Computed values

We ran r2SCAN+rVV10 on the reaction P-O + HBr → P-Br + H-O of one molecule with one P-O bond in borophosphosilicate glass (Si28B6P4O75, B:P:Si = 3:2:14) (one typical site, d(P–O) = 1.56 Å, ∠P–O–Si = 138°, attacked P coordination 4 O, leaving O coordination 1 P + 1 Si) (remark: this method missed its lab check on reaction energies; the glass is a bond-switching model) and found that its change in Gibbs free energy on reaction at 1 bar per gaseous species and 25 °C is 1.27 eV, its change in Gibbs free energy on reaction at 1 bar per gaseous species and 400 °C is 1.85 eV and its change in Gibbs free energy on reaction at 1 bar per gaseous species and 900 °C is 2.58 eV.